{"compound": "α-quartz SiO2", "space_group": "P3221", "system": "interstitial Cu, charge 0, spin 1/2, about C2 symmetry, nucleus: Cu with 2 O at 2.15 to 2.16 Å and 1 Si at 2.33 Å, part of the defect and with the most spin", "method": "r2SCAN on HSE06 geometries", "remark": "transition-metal guests' couplings missed their lab check; this charge is never the stable one; the orbital term is left out, and may be large", "⁶³Cu anisotropic HFCC T with A∥ = A_iso + 2T [MHz]": 23.0}
{"compound": "B4 ZnO", "system": "copper replacing zinc (Cu_{Zn}), charge +1, spin 1, about C1 symmetry, nucleus: Cu with 4 O at 1.88 to 1.91 Å, part of the defect and with the most spin", "method": "DD-PBE0 on HSE06 geometries", "remark": "transition-metal guests' couplings missed their lab check; the orbital term is left out, and may be large", "⁶³Cu anisotropic HFCC T with A∥ = A_iso + 2T [MHz]": -40.9}
{"compound": "beta-Ga2O3", "space_group": "C2/m", "system": "copper replacing gallium (Cu_{Ga}), charge -1, spin 1/2, on the Ga site with 6 O at a mean 2.00 Å, about C1 symmetry, nucleus: Cu with 6 O at 1.95 to 2.25 Å, part of the defect and with the most spin", "method": "r2SCAN on HSE06 geometries", "remark": "transition-metal guests' couplings missed their lab check; the orbital term is left out, and may be large", "⁶³Cu anisotropic HFCC T with A∥ = A_iso + 2T [MHz]": 277}
{"compound": "c-In2O3", "system": "copper replacing indium (Cu_{In}), charge -1, spin 1/2, on the In site with 6 O at a mean 2.19 Å, about C2 symmetry, nucleus: Cu with 4 O at 1.99 to 2.17 Å, part of the defect and with the most spin", "method": "DD-PBE0 on HSE06 geometries", "remark": "transition-metal guests' couplings missed their lab check; the orbital term is left out, and may be large", "⁶³Cu anisotropic HFCC T with A∥ = A_iso + 2T [MHz]": -289}
{"compound": "α-Al2O3", "system": "copper replacing aluminum (Cu_{Al}), charge 0, spin 1, about C3 symmetry, nucleus: Cu with 6 O at 1.93 to 2.00 Å, part of the defect and with the most spin", "method": "DD-PBE0 on HSE06 geometries", "remark": "transition-metal guests' couplings missed their lab check; the orbital term is left out, and may be large", "⁶³Cu anisotropic HFCC T with A∥ = A_iso + 2T [MHz]": -5.26}
{"compound": "diamond cubic Si", "system": "substitutional copper (Cu_{Si}), charge +1, spin 1, about C3v symmetry, nucleus: Cu with 4 Si at 2.35 to 2.42 Å, part of the defect and with the most spin", "method": "DD-PBE0 on HSE06 geometries", "remark": "transition-metal guests' couplings missed their lab check; the ground state is unsure; the orbital term is left out, and may be large", "⁶³Cu anisotropic HFCC T with A∥ = A_iso + 2T [MHz]": -28.2}
{"compound": "cubic diamond (C)", "system": "substitutional copper (Cu_{C}), charge +1, spin 1, about C3v symmetry, nucleus: Cu with 7 C at 1.79 to 2.48 Å, part of the defect and with the most spin", "method": "DFT-HSE06", "remark": "transition-metal guests' couplings missed their lab check; the orbital term is left out, and may be large", "⁶³Cu anisotropic HFCC T with A∥ = A_iso + 2T [MHz]": -89.5}